## RuCo2NiAl2 (P3m1), at 2.5 GPa
r2SCAN results
volume strain εV: -1.224 %

## ScMnAu2 (P4/mmm)
PBEsol results
remark: not the ground state
volume per atom: 17.2 Å³/atom